First-principles data

NbON (niobium(V) oxynitride) (space group I41md, no. 109)
functional: G0W0@r2SCAN (with r2SCAN's spin-orbit coupling added)
calculated minimum direct band gap (G0W0+SOC): 2.37 eV
calculated E_g,dir − E_g (G0W0+SOC): 0.39 eV

Ba3Si4P6 (space group P21/m, no. 11)
functional: DFT (r2SCAN)
net magnetic moment μ: 0.0 μB per atom